First-principles data

reaction Co(CH2CHCH2)(CO)3(g) + 1/4 chd(g) → Co(s) + 3/4 C6H6(g) + 3 CO(g) + 5/4 H2(g), chd: 1,3-cyclohexadiene by ωB97M(2) with measured sublimation enthalpies (remark: the same calculation in ωB97M-V missed its lab check) → reaction enthalpy at 298 K 3.51 eV
gaseous SiCl4(PMe3), name: tetrachloro(trimethylphosphine)silicon by binary-encounter-Bethe (BEB) theory on G0W0 levels//ωB97X-D3(BJ) (remark: not checked against measurements) → position of the maximum in the electron ionisation cross-section 68 eV
zinc-blende silicon carbide, vanadium substituting for silicon, 3C polytype, charge 0, spin 1/2, about D2d symmetry, nucleus: Si with 4 C at 1.88 to 1.89 Å, 3.09 Å from the atom with the most spin, mean of 4 alike by r2SCAN on HSE06 geometries (remark: the isotropic part lacks core polarization) → ²⁹Si Fermi contact term -0.45 MHz, axial spin-dipolar term b of the ²⁹Si A-tensor (A∥ = a_iso + 2b) -0.39 MHz
HF2⁻-mediated Ta–O bond scission in the Ta2O5 model cluster TaO(OH)2-OTaO(OH)2 in water, 3 additional explicit water molecules, 1 M etchant, pathway in which the metal first binds the incoming group by PBE0-D3(BJ)/SMD//B3LYP-D4 (remark: this method missed its lab check; the change with temperature is unreliable; the metal has fewer neighbors than in many solids, so may react far more easily than its film; the metal may hold too few waters; ωB97M-V's barriers on metals are below measured ones; forms with a further bridge, which can be much lower, were left out) → log10 k (Eyring, per bond, k in s⁻¹, 80 °C, 1 M etchant) 3.8
a single W adatom on Ru(0001) with Ag in a quarter of its top layer by RPBE (remark: the same calculation in r2SCAN+rVV10 missed its lab check on metal adatoms; the added element's arrangement is assumed) → energy of adsorption from the free atom (negative for stable adsorption) -6.651 eV
monoclinic ZrO2 (space group P21/c), Cu on Zr's site, net spin 1 μB at charge -2 and 0 μB at charge -3 by HSE → (-2/-3) level relative to the valence band maximum 4.14 eV, (-2/-3) level's depth below the conduction band minimum 1.15 eV
Ga on Hf's site near the interface of amorphous HfO2 on amorphous In3GaZn2O8, 0.1 Å into the amorphous In3GaZn2O8 from interface 1, at a site bonded to 6 O by HSE (remark: one site in one model; the glass itself may hold the carrier; involves a charge at which the stack's own anions bond to each other; this method missed its lab check) → (+1/-1) charge transition level above the VBM of amorphous In3GaZn2O8 1.30 eV, trap level (+1/-1) below EC of a-In3GaZn2O8 0.96 eV, (+1/-1) charge transition level above the VBM of amorphous HfO2 1.71 eV, trap level (+1/-1) below EC of a-HfO2 3.84 eV
c-indium oxide, carbon substituting for oxygen, M_tot = 1 μ_B at q = +3, M_tot = 0 μ_B at q = +2 by HISS (remark: it has rearranged away from the named sites; a lower state was found; one charge is never the lowest (negative U); such barriers missed their lab check, and real ones can be far lower) → electron capture barrier from Marcus theory (initial charge state +3) 0.03 eV